Simulation summary

Formula & Space group & System & Method & Remark & Result \\
\hline
cobalt(II) selenide & P4/nmm & ultrathin sheet, 2-layer slab & LDA & doubtful: the average over energy may be far from the value at the Fermi level itself, and can even change the other way & density of states within about 0.2 eV of the Fermi level 1.154 states/eV per atom \\
GeSc$_{2}$Te$_{4}$(100) surface & I-4m2 & film thickness 8.9 Å & PBE & - & electron affinity 4.15 eV \\
γ-TiCu & P4/nmm & (001) surface, 5.9 Å film & PBEsol & doubtful: it includes the strain energy of another functional's geometry & surface energy 2.91 J/m2 \\
In$_{3}$P$_{2}$As & I4/mmm & Al at the In position (next to 1 As and 5 P), 1 out of 15 & r²SCAN & - & lattice constant a 3.919 Å; lattice constant c 16.58 Å; mean distance from the doped site to its 6 nearest neighbours 2.622 Å; change in volume per atom -1.362 % \\
SnGe$_{3}$Si$_{2}$N$_{8}$ & Pm & Bi at the Ge position (site 1 of 3), 1 out of 6 & PET-OMat-S (machine-learned potential) & - & substitution energy 4.27 eV \\
Fe$_{6}$PtPd & P4/mmm & Pb at the Pt position, 1 out of 4 & r²SCAN & doubtful: it includes the strain energy of another functional's geometry & substitution energy 2.53 eV \\
Ta$_{3}$VO$_{8}$ & Cmmm & neutral O vacancy (site 1 of 3), supercell size: 24 atoms & WC & - & density of states within about 0.4 eV of the Fermi level 0.349 states/eV per atom; spin polarisation near the Fermi level 35.81 %; net spin moment of the cell 5.704 μB; largest spin moment on one atom 2.215 μB \\
In4TeSeS2 & P3m1 & Sb substituting for S (site 2 of 2), 1 in 8 & PBE+D3(BJ) & doubtful: the moment doesn't fit the electron count, so bands are partly filled on this k-mesh & computed gap between filled and empty levels 0.000 eV \\